DFT results

Task: estimate the r²SCAN result for rhombohedral Ca6CoN6V (R3) (remark: the magnetic order is undecided).
Answer: magnetic moment 0.14 μB/atom

Q: What does HSE06 give for Ba12LaLu22AgO48 (Pm)?
A: The calculated band-gap energy is 1.64 eV.

Q: What does r2SCAN+U give for triclinic FeLi2O12W3 (P-1)?
A: The magnetic moment is 0.00 μB/atom.

Q: What does r²SCAN give for a neutral vacancy on the copper sublattice (VCu) in cubic CuGaZr (F-43m)?
A: The net magnetic moment of the vacancy supercell relative to the pristine supercell is 0.00 μB.

Task: estimate the r²SCAN result for tetragonal TlBO2 (thallium metaborate) (P4_1).
Answer: bulk modulus B 22 GPa

Task: estimate the r²SCAN result for AgTi3S6 (P-31m).
Answer: magnetic moment 0.00 μB/atom

Q: What does r²SCAN give for tetragonal CuPt8(100) surface (I4/mmm)?
A: The E_surf is 1.99 J/m2.

Q: What does HSE06 with spin-orbit coupling give for monoclinic LuO9Ta3 (P2_1/m)?
A: The Eg (HSE06+SOC) is 4.96 eV, the HSE06 spin splitting at the valence band maximum is 0.000 meV, the linear spin-splitting coefficient at the valence band maximum (HSE06) is 0.00 eV Å, the Rashba contribution to the spin texture at the valence band edge (HSE06) is 0.00 %, the CB-edge spin splitting Δc from HSE06 is 0.000 meV and the linear spin-splitting coefficient at the conduction band minimum (HSE06) is 0.00 eV Å.